{"formula": "amorphous indium gallium oxide with an atomic In:Ga ratio of 2:1", "case": "O atom (bonded to 1 In and 3 Ga; 3.63 Å from the defect) at an O vacancy (charge 0; the missing O was bonded to 1 In and 2 Ga; nearest metals In at 1.8 Å, Ga at 1.8 Å, Ga at 2.7 Å, Ga at 3.0 Å and In at 3.6 Å)", "xc": "r²SCAN", "remark": "not checked against measurements; a learned potential made the glass; the structure isn't a minimum in HSE06; it may ionize in a larger cell; with the core hole its sign may differ", "O 1s BE shift (initial state only) vs. mean O BE of the defect-free film [eV]": 0.16, "initial-state contribution to the O 1s binding energy shift, referenced to the same atom with no defect present [eV]": 0.16}
{"formula": "amorphous gallium zinc oxide with an atomic Ga:Zn ratio of 2:1", "case": "O atom (bonded to 1 Ga and 3 Zn; 2.85 Å from the defect) at an O vacancy holding two H (charge +2; as one H on metal and a hydroxyl; the missing O was bonded to 2 Ga and 2 Zn; nearest metals Ga at 1.9 Å, Zn at 1.9 Å, Ga at 2.4 Å, Zn at 2.5 Å and Zn at 3.3 Å)", "xc": "r²SCAN", "remark": "not checked against measurements; a learned potential made the glass; without the cell's charged background, about 0.2 eV higher per unit of positive charge; with the core hole its sign may differ", "O 1s BE shift (initial state only) vs. mean O BE of the defect-free film [eV]": 0.31, "initial-state contribution to the O 1s binding energy shift, referenced to the same atom with no defect present [eV]": 0.33}
{"formula": "amorphous Ga-Zn oxide (Ga:Zn = 1:1)", "case": "O atom (bonded to 2 Ga and 1 Zn; 2.75 Å from the defect) at interstitial H (charge +1; as a hydroxyl; nearest metals Zn at 2.2 Å, Ga at 2.3 Å, Zn at 2.4 Å, Zn at 2.6 Å and Ga at 2.6 Å)", "xc": "r²SCAN", "remark": "not checked against measurements; a learned potential made the glass; without the cell's charged background, about 0.2 eV higher per unit of positive charge; with the core hole its sign may differ", "O 1s BE shift (initial state only) vs. mean O BE of the defect-free film [eV]": -0.21, "initial-state contribution to the O 1s binding energy shift, referenced to the same atom with no defect present [eV]": -0.01}